{"formula": "Mn4Pt4Ni", "sg": "#139", "xc": "SevenNet-0 (machine-learned potential)", "remark": "not the ground state", "elastic modulus C11 [GPa]": 139.7, "elastic modulus C12 [GPa]": 172.9, "elastic modulus C13 [GPa]": 185.6, "elastic modulus C33 [GPa]": 279.5, "elastic modulus C44 [GPa]": 56.30}
{"formula": "MnNi2", "sg": "#11", "case": "uniaxial strain ∥ [100]: +3%", "xc": "r²SCAN", "remark": "doubtful: the cells may be in different spin or electronic states, so their differences needn't come from the stated change", "net magnetization [μB per atom]": 0.1}
{"formula": "ScPtAgAl", "sg": "#216", "xc": "RPA@r²SCAN", "formation energy per atom [eV/atom]": -0.8}
{"formula": "C14H12Cl6Si2", "sg": "#2", "case": "at 1.5 gigapascals", "xc": "GLLB-SC", "remark": "doubtful", "hole effective mass (harmonic mean over directions) [mₑ]": 3.345}
{"formula": "Na2HgSiS3Se", "sg": "#8", "xc": "r²SCAN", "electron effective mass [mₑ]": 0.24}
{"formula": "LaPdZn", "sg": "#62", "case": "uniaxial strain ∥ [001]: -2%", "xc": "PBEsol", "calculated band gap [eV]": 0.0}
{"formula": "TiIr", "sg": "#123", "xc": "LDA", "formation energy per atom [eV/atom]": -0.9}
{"formula": "NbAg5Zn4", "sg": "#123", "xc": "HSE06", "calculated band gap [eV]": 0.0}